LaSc5 (R32, rhombohedral) / r²SCAN / paramagnetic Curie–Weiss temperature 31 K